Computed values

DFT-r2SCAN run on In2Al2PAs3 [Pmm2], Ge substituting for P, 1 in 4 finished: unit-cell parameter a = 4.136 Å, unit-cell parameter b = 8.250 Å, c-axis lattice parameter = 5.871 Å, mean dopant-site bond length (CN = 4) = 2.520 Å, change in average atomic volume = 0.900 %
r2SCAN+rVV10 run on CrI₃ [P3̄1m, No. 162], neutral I vacancy defect, 24 atoms/cell finished: M_tot per cell = 19 μ_B, maximum spin magnetic moment on a single atom = 3.493 μ_B
PBEsol+DMFT run on Ba₂NiTe₄O₁₀Cl₂ [P1̄, No. 2], neutral O vacancy defect (site 1 of 5), 38 atoms/cell finished: maximum dynamically screened moment of a d shell in the paramagnetic state = 1.871 μ_B, largest instantaneous d-shell magnetic moment = 1.906 μ_B
DFT-PBEsol run on CoPdAs₆ [C2/m, No. 12] finished: D(E) averaged from about 0.4 eV below to about 0.4 eV above EF = 0.426 states/eV per atom, G_Hill = 61.55 GPa, Young's modulus E in the Hill approximation = 156.7 GPa, Poisson's ratio (Hill) = 0.273, longitudinal wave velocity of the polycrystalline aggregate = 5.331 km s⁻¹, polycrystalline transverse sound velocity = 2.981 km s⁻¹